Compound & System & Method & Remark & E_rel (reference stacking: AbbA BaC) [meV per unit cell] & Spacing of the atomic planes bounding the van der Waals gap [Å] \\
\hline
HfSSe (S-Hf-Se from the bottom) on GaSe bilayer in AbbA AcB stacking & atomic planes listed from the bottom, A/B/C for anions, layers strained to share one in-plane unit cell & optB86b-vdW & not checked against measurements; sensitive to the choice of valence shells & 59.52 & 3.658 \\
SnSSe (S-Sn-Se from the bottom) on GaSe bilayer in AbbA AcB stacking & atomic planes listed from the bottom, A/B/C for anions, layers strained to share one in-plane unit cell & optB86b-vdW & not checked against measurements; sensitive to the choice of valence shells & 78.65 & 3.753 \\
heterobilayer of PtSSe over GaS, AbbA CbA stacked, with the PtSSe layer's Se, Pt and S planes in that order going up & atomic planes listed from the bottom, A/B/C for anions, layers strained to share one in-plane unit cell & rev-vdW-DF2 & not checked against measurements; sensitive to the choice of valence shells & 0.41 & 3.091 \\